First-principles data

Within RS-DDH, BiSbTe2Br2 (Pm) is found to have a calculated band gap of 1.5 eV.